First-principles data

a (101)-oriented La₇GdO₁₂ surface in I2₁2₁2₁ (outermost layer O, subsurface La₃O₃, from the bulk band edges) was studied in DFT (r2SCAN), where its conduction band minimum below the vacuum level equals 0.5 eV.

a (010)-oriented Cu₂SiSe₃ surface in Cmc2₁ (outermost layer Cu₂SiSe₃, subsurface Cu₂SiSe₃, from the bulk band edges) was studied in hybrid DFT (HSE06), where its conduction band minimum below the vacuum level equals 4.0 eV.

Within hybrid DFT (HSE06), a (010)-oriented KAlH₄P₄O₁₄ surface in P1̄ (outermost layer half a layer of KH₂, subsurface O, from the bulk band edges) is found to have a conduction band minimum below the vacuum level of -0.1 eV.

a (101̄1)-oriented TiTa₃O₆ surface in R3̄ (outermost layer O, subsurface O and Ta, from the bulk band edges) was studied in r2SCAN+U, where its conduction band minimum below the vacuum level equals 3.7 eV.

Within hybrid DFT (HSE06), a (110)-oriented kesterite Cu₂BeSnSe₄ surface (outermost layer half a layer of Se, subsurface Se and CuSn, from the bulk band edges) is found to have a conduction band minimum below the vacuum level of 4.4 eV.

a (022̄1)-oriented Sr₃CaRhO₆ surface in R3̄c (outermost layer O (out of SrCaO₂), subsurface O and Sr, from the bulk band edges) was studied in hybrid DFT (HSE06), where its conduction band minimum below the vacuum level equals 3.8 eV.

Within DFT (r2SCAN), a (001)-oriented Nb₂RuPtSn₂ surface in I4̄2d (outermost layer RuPt, subsurface Nb₂Sn₂, from the bulk band edges) is found to have a conduction band minimum below the vacuum level of 3.8 eV.

The (11-23) surface of YAB (YAl3(BO3)4) in R32 (ending in O over half a plane of O, Y (out of YO), half a plane of B, half a plane of O, half a plane of O, AlBO (out of Al2BO), O (out of 3 O) and O, from the bulk band edges) was studied in DFT (r2SCAN), where its conduction band minimum below the vacuum level equals 1.4 eV.

a (101̄0)-oriented Sr₅Ta₄O₁₅ surface in P3̄c1 (outermost layer O, subsurface Sr₂TaO₂, from the bulk band edges) was studied in DFT (r2SCAN), where its conduction band minimum below the vacuum level equals 2.1 eV.

Within DFT (r2SCAN), a (110)-oriented Sc₂WO₆ surface in P4₂/mnm (outermost layer O, subsurface 2 O, from the bulk band edges) is found to have a conduction band minimum below the vacuum level of 4.6 eV.

a (110)-oriented Al₂SbAs surface in I4̄2d (outermost layer Al, subsurface SbAs, from the bulk band edges) was studied in r2SCAN+rVV10, where its conduction band minimum below the vacuum level equals 3.8 eV.

a (111̄)-oriented C₃₀H₂₆Cu₃N₄O₁₀ surface in P1̄ (outermost layer H (out of C₂H₂), subsurface COH₃ (out of C₂O₃H₄), H, CO₂H (out of C₂O₃H₄), 2 C, O, CuH, H, C₂H (out of C₂H₂) and C₃NH, from the bulk band edges) was studied in r2SCAN+rVV10, where its conduction band minimum below the vacuum level equals 4.0 eV.

Within DFT (r2SCAN), a (100)-oriented Tl₂AlF₅ surface in Cmcm (outermost layer half a layer of Tl, subsurface F, from the bulk band edges) is found to have a conduction band minimum below the vacuum level of 2.0 eV.

Within hybrid DFT (HSE06), a (001)-oriented CrThS₃ surface in Pnma (outermost layer S, subsurface 2 Cr, from the bulk band edges) is found to have a conduction band minimum below the vacuum level of 2.7 eV.

Within DFT (r2SCAN), a (011̄2)-oriented Ca₃IrO₆ surface in R3̄ (outermost layer CaO₂, subsurface Ca, from the bulk band edges) is found to have a conduction band minimum below the vacuum level of 3.4 eV.

The (010) surface of UO2(IO3)2 in P21/c (ending in O over I, from the bulk band edges) was studied in DFT (r2SCAN), where its conduction band minimum below the vacuum level equals 5.4 eV.

a (001)-oriented Sr₂RhSbO₆ surface in P2₁/c (outermost layer 2 O, subsurface RhSb, from the bulk band edges) was studied in hybrid DFT (HSE06), where its conduction band minimum below the vacuum level equals 3.9 eV.

a (130)-oriented CaV₂O₄ surface in C222₁ (outermost layer CaO, subsurface 2 O, from the bulk band edges) was studied in r2SCAN+U, where its conduction band minimum below the vacuum level equals 1.9 eV.

Within r2SCAN+rVV10, a (111)-oriented GaSbS₃ surface in Pnma (outermost layer S (out of GaS), subsurface GaS, SbS, Ga (out of GaS) and S, from the bulk band edges) is found to have a conduction band minimum below the vacuum level of 4.7 eV.

Within hybrid DFT (HSE06), the (100) surface of Fe2Se3S in Pm (ending in S over Fe, from the bulk band edges) is found to have a conduction band minimum below the vacuum level of 4.2 eV.

The (110) surface of Mg2B24C in P-4n2 (ending in half a plane of B over Mg, from the bulk band edges) was studied in hybrid DFT (HSE06), where its conduction band minimum below the vacuum level equals 1.4 eV.

Within hybrid DFT (HSE06), a (111) slab of cesium hexachloroiridate(IV) in Fm3̄m (outermost layer Cs, subsurface 3 Cl, from the bulk band edges) is found to have a conduction band minimum below the vacuum level of 5.4 eV.

The (111) surface of UH8C14O6 in C2/m (ending in O over H, from the bulk band edges) was studied in hybrid DFT (HSE06), where its conduction band minimum below the vacuum level equals 4.2 eV.

a (101)-oriented chalcopyrite-ordered InGaAs₂ surface (outermost layer half a layer of As, subsurface In, from the bulk band edges) was studied in hybrid DFT (HSE06), where its conduction band minimum below the vacuum level equals 4.1 eV.

The (110) surface of SrAlO(BO3) in Pccn (ending in O over O, from the bulk band edges) was studied in DFT (r2SCAN), where its conduction band minimum below the vacuum level equals 2.5 eV.

Within hybrid DFT (HSE06), a (100)-oriented Na₄Be₂SnSi₆O₁₈·2H₂O surface in C2/c (outermost layer half a layer of Be, subsurface 2 O, from the bulk band edges) is found to have a conduction band minimum below the vacuum level of 1.9 eV.

a (101̄0)-oriented 4H-germanium surface in P6₃/mmc (outermost layer Ge, subsurface 2 Ge, from the bulk band edges) was studied in hybrid DFT (HSE06), where its conduction band minimum below the vacuum level equals 4.1 eV. When Ge (cubic, Fd-3m) is measured, the electron affinity is 4 eV.

Within DFT (r2SCAN), the (110) surface of BaNb2O6 in C2221 (ending in 2 O over Ba, from the bulk band edges) is found to have a conduction band minimum below the vacuum level of 3.0 eV.

a (101̄1)-oriented Ca₄NiO₆ surface in R3̄c (outermost layer O, subsurface 2 Ca, from the bulk band edges) was studied in hybrid DFT (HSE06), where its conduction band minimum below the vacuum level equals 1.8 eV.

Within hybrid DFT (HSE06), a (111)-oriented BaGa₂B₂O₇ surface in Cmcm (outermost layer half a layer of O, subsurface GaB, O, O, half a layer of O and BO, from the bulk band edges) is found to have a conduction band minimum below the vacuum level of 2.6 eV.

Within hybrid DFT (HSE06), a (102̄)-oriented tin(II) monofluorophosphate surface in P2₁/c (outermost layer F (out of OF), subsurface O (out of OF) and O, from the bulk band edges) is found to have a conduction band minimum below the vacuum level of 3.0 eV.

The (11-1) surface of K4Ge(P2S6)2 in C2/c (ending in S over half a plane of K, S, S and K, from the bulk band edges) was studied in hybrid DFT (HSE06), where its conduction band minimum below the vacuum level equals 2.7 eV.